rhombohedral HgZn3Mg4F8 (R-3m)
functional: r²SCAN
ΔEf: -2.59 eV per atom

monoclinic CuCo6 (C2/m)
functional: WC
D(E) averaged from about 0.4 eV below to about 0.4 eV above EF: 1.083 states/eV per atom
spin polarization ratio near the Fermi energy: -58.65 %
largest on-site spin moment: 1.592 μ_B

(100)-oriented tetragonal RuRb2Cl4Br2 surface (I4/mmm), 14.2 Å thick film
functional: HSE06
electron affinity χ: 5.50 eV

monoclinic NbTa3C (C2/m)
functional: HSE06
calculated band gap: 0.00 eV